Calculated properties

formula & symmetry & theory & result \\
\hline
Fe9Si3O16 & No. 5 & r²SCAN & largest atomic moment 3.54 μB; magnetisation 1.17 T; lead of parallel spins over the best other order -82 meV per magnetic atom \\
Rb3SeS2 & No. 157 & r2SCAN+rVV10 & volume 35.2 Å³/atom \\